{"compound": "ZnInIO6", "space_group": "#102", "method": "r²SCAN+rVV10", "ρ_calc [g/cm3]": 6.42, "atomization energy per atom [eV per atom]": 3.65}
{"compound": "La-Ir compound LaIr3", "space_group": "#166", "method": "r2SCAN", "ρ_calc [g/cm3]": 16.02, "decomposition energy ΔEd (compound minus competing phases) [meV/atom]": 4, "atomization energy per atom [eV per atom]": 6.91, "total density of states (TDOS) at EF [per eV per atom]": 0.81}
{"compound": "Sn(TeO3)2", "space_group": "#147", "method": "r2SCAN", "magnetic moment [μB per atom]": 0.0}
{"compound": "KMgVO4", "space_group": "Pnma", "method": "r2SCAN", "heat of formation [eV per atom]": -2.6}
{"compound": "YZrV2Si2 (yttrium zirconium vanadium silicide)", "space_group": "#99", "method": "r2SCAN", "remark": "the magnetic order is undecided", "magnetic moment [μB per atom]": 0.1}
{"compound": "Hf-Ti-Al compound Hf2Ti5Al13", "space_group": "#47", "method": "r2SCAN", "magnetic moment [μB per atom]": 0.0}
{"compound": "Na6ZnS4 (sodium zinc sulfide)", "space_group": "#186", "method": "r2SCAN", "cell volume per atom [Å3/atom]": 21}
{"compound": "InAlS3 (indium aluminum sulfide)", "space_group": "#9", "system": "H_i center", "method": "r²SCAN, against HSE06's band edges", "interstitial hydrogen donor depth EC − ED [eV]": 0.80, "acceptor ionization energy ΔEA from the valence band edge [eV]": 2.57, "energy separation between the deepest defect level and the nearest band edge [eV]": 0.80}